NiSb₂, (100)-oriented slab, about 10 Å thick, with As for the outermost Sb
functional: DFT-PBE
density of states within about 0.2 eV of the Fermi level: 0.328 states/eV per atom